First-principles data

formula	space group	system	experimental value	functional	calculated direct band gap [eV]
sylvite (potassium chloride)	-	-	band gap 8.2 eV	vdW-DF-cx	5.30
orthorhombic Sb2Se3	Pnma	on the r2SCAN+rVV10 structure	smallest direct gap 1.17 eV (orthorhombic, 298 K)	PBE0	1.98
triclinic ruthenium tetraphosphide	-	-	band gap 0.64 eV (h, triclinic, powder, 400 to 550 K, thermal gap, twice the resistivity activation energy, resistivity vs temperature)	B3LYP	2.54
tetragonal cadmium telluromolybdate	P-42_1m, #113	-	band gap 3.59 eV (tetragonal)	LAK	3.68